Computed values

Compound & Case & Method & Remark & Conduction band energy at the L point with respect to the CBM in the pristine host [eV] & Change in L-valley energy upon doping, measured from the conduction band edge [eV] \\
\hline
tin-doped SiGe (F-43m) with a dopant concentration of 8.7×10²⁰ atoms/cm³ (3.7% of the germanium replaced) & atomically ordered alloy, neutral dopants on a regular lattice, r2SCAN cell of the dopant-free crystal, SOC off & HSE06 on r2SCAN geometries & not checked against measurements & 0.430 & 0.017 \\